Calculated properties

HoCu₃S₃ (R3̄), temperature: 300
functional: r2SCAN+rVV10
lattice thermal conductivity in its best direction at 300 K by the Boltzmann equation in r2SCAN: 1.54 W/(m K)
mean lattice thermal conductivity with one isotope of each element at 300 K by the Boltzmann equation in r2SCAN: 1.48 W/(m K)
share of the heat-carrying phonons' scattering that is by four-phonon collisions at 300 K by the Boltzmann equation in r2SCAN: 28 %
free path beyond which half of the heat is carried at 300 K by the Boltzmann equation in r2SCAN: 18.5 nm

NdPO₄ (P6₂22)
functional: DFT (r2SCAN)
lattice thermal conductivity in its best direction at 300 K by the Boltzmann equation in r2SCAN: 6.83 W/(m K)
free path beyond which half of the heat is carried at 300 K by the Boltzmann equation in r2SCAN: 32.5 nm
mean lattice thermal conductivity with one isotope of each element at 300 K by the Boltzmann equation in r2SCAN: 4.85 W/(m K)
share of the heat-carrying phonons' scattering that is by four-phonon collisions at 300 K by the Boltzmann equation in r2SCAN: 7 %

YCoO₃ (Pnma), temperature: 300
functional: DFT (r2SCAN)
lattice thermal conductivity in its best direction at 300 K by the Boltzmann equation in r2SCAN: 10.38 W/(m K)
mean lattice thermal conductivity with one isotope of each element at 300 K by the Boltzmann equation in r2SCAN: 10.36 W/(m K)
share of the heat-carrying phonons' scattering that is by four-phonon collisions at 300 K by the Boltzmann equation in r2SCAN: 4 %
free path beyond which half of the heat is carried at 300 K by the Boltzmann equation in r2SCAN: 53.7 nm

wurtz-stannite Cu₂MgSiSe₄, temperature: 300
functional: DFT (r2SCAN)
lattice thermal conductivity in its best direction at 300 K by the Boltzmann equation in r2SCAN: 3.74 W/(m K)
mean lattice thermal conductivity with one isotope of each element at 300 K by the Boltzmann equation in r2SCAN: 3.56 W/(m K)
share of the heat-carrying phonons' scattering that is by four-phonon collisions at 300 K by the Boltzmann equation in r2SCAN: 13 %
free path beyond which half of the heat is carried at 300 K by the Boltzmann equation in r2SCAN: 125.9 nm

GeSi₂O₆ (C2), temperature: 300
functional: DFT (r2SCAN)
lattice thermal conductivity in its best direction at 300 K by the Boltzmann equation in r2SCAN: 10.11 W/(m K)
lattice thermal conductivity in its worst direction at 300 K by the Boltzmann equation in r2SCAN: 5.00 W/(m K)
ratio of the best direction's lattice thermal conductivity to the worst's at 300 K by the Boltzmann equation in r2SCAN: 2.02
mean lattice thermal conductivity with one isotope of each element at 300 K by the Boltzmann equation in r2SCAN: 6.95 W/(m K)
mean width of the phonons, as a share of their frequency, in r2SCAN at 300 K: 1.7 %
share of the lattice thermal conductivity that is tunnelling between modes at 300 K by the Boltzmann equation in r2SCAN: 4 %

CsLuO₂ (P6₃/mmc), temperature: 300
functional: DFT (r2SCAN)
lattice thermal conductivity in its best direction at 300 K by the Boltzmann equation in r2SCAN: 9.44 W/(m K)
lattice thermal conductivity in its worst direction at 300 K by the Boltzmann equation in r2SCAN: 5.62 W/(m K)
ratio of the best direction's lattice thermal conductivity to the worst's at 300 K by the Boltzmann equation in r2SCAN: 1.68
mean lattice thermal conductivity with one isotope of each element at 300 K by the Boltzmann equation in r2SCAN: 8.17 W/(m K)
mean width of the phonons, as a share of their frequency, at 300 K by the Boltzmann equation in r2SCAN: 2.6 %
free path beyond which half of the heat is carried at 300 K by the Boltzmann equation in r2SCAN: 24.0 nm

beta-VO(PO₄) (Pnma), temperature: 300
functional: DFT (r2SCAN)
lattice thermal conductivity in its best direction at 300 K by the Boltzmann equation in r2SCAN: 6.59 W/(m K)
mean lattice thermal conductivity with one isotope of each element at 300 K by the Boltzmann equation in r2SCAN: 4.57 W/(m K)
share of the heat-carrying phonons' scattering that is by four-phonon collisions at 300 K by the Boltzmann equation in r2SCAN: 23 %
free path beyond which half of the heat is carried at 300 K by the Boltzmann equation in r2SCAN: 8.1 nm

LuSF (Pnma), temperature: 300
functional: DFT (r2SCAN)
lattice thermal conductivity in its best direction at 300 K by the Boltzmann equation in r2SCAN: 5.10 W/(m K)
lattice thermal conductivity in its worst direction at 300 K by the Boltzmann equation in r2SCAN: 2.98 W/(m K)
ratio of the best direction's lattice thermal conductivity to the worst's at 300 K by the Boltzmann equation in r2SCAN: 1.71
mean lattice thermal conductivity with one isotope of each element at 300 K by the Boltzmann equation in r2SCAN: 4.12 W/(m K)
mean width of the phonons, as a share of their frequency, in r2SCAN at 300 K: 2.4 %
share of the lattice thermal conductivity that is tunnelling between modes at 300 K by the Boltzmann equation in r2SCAN: 5 %

PtSiS (P2₁3), temperature: 300
functional: DFT (r2SCAN)
lattice thermal conductivity in its best direction at 300 K by the Boltzmann equation in r2SCAN: 42.45 W/(m K)
mean lattice thermal conductivity with one isotope of each element at 300 K by the Boltzmann equation in r2SCAN: 43.60 W/(m K)
share of the heat-carrying phonons' scattering that is by four-phonon collisions at 300 K by the Boltzmann equation in r2SCAN: 4 %
free path beyond which half of the heat is carried at 300 K by the Boltzmann equation in r2SCAN: 262.3 nm

layered LiRhO₂ (R3̄m), temperature: 300, grain: 20
functional: DFT (r2SCAN)
lattice thermal conductivity in its best direction at 300 K by the Boltzmann equation in r2SCAN: 8.37 W/(m K)
mean lattice thermal conductivity with one isotope of each element at 300 K by the Boltzmann equation in r2SCAN: 6.55 W/(m K)
share of the heat-carrying phonons' scattering that is by four-phonon collisions at 300 K by the Boltzmann equation in r2SCAN: 32 %
free path beyond which half of the heat is carried at 300 K by the Boltzmann equation in r2SCAN: 7.9 nm

SrPbGeSe₄ (Ama2), temperature: 300
functional: DFT (r2SCAN)
lattice thermal conductivity in its best direction at 300 K by the Boltzmann equation in r2SCAN: 0.37 W/(m K)
lattice thermal conductivity in its worst direction at 300 K by the Boltzmann equation in r2SCAN: 0.33 W/(m K)
ratio of the best direction's lattice thermal conductivity to the worst's at 300 K by the Boltzmann equation in r2SCAN: 1.14
mean lattice thermal conductivity with one isotope of each element at 300 K by the Boltzmann equation in r2SCAN: 0.35 W/(m K)
mean width of the phonons, as a share of their frequency, in r2SCAN at 300 K: 6.6 %
share of the lattice thermal conductivity that is tunnelling between modes in r2SCAN at 300 K: 44 %

KScO₂ (R3̄m), temperature: 300
functional: DFT (r2SCAN)
lattice thermal conductivity in its best direction at 300 K by the Boltzmann equation in r2SCAN: 11.31 W/(m K)
lattice thermal conductivity in its worst direction at 300 K by the Boltzmann equation in r2SCAN: 7.18 W/(m K)
ratio of the best direction's lattice thermal conductivity to the worst's at 300 K by the Boltzmann equation in r2SCAN: 1.58
mean lattice thermal conductivity with one isotope of each element at 300 K by the Boltzmann equation in r2SCAN: 10.01 W/(m K)
mean width of the phonons, as a share of their frequency, at 300 K by the Boltzmann equation in r2SCAN: 1.9 %
free path beyond which half of the heat is carried at 300 K by the Boltzmann equation in r2SCAN: 15.9 nm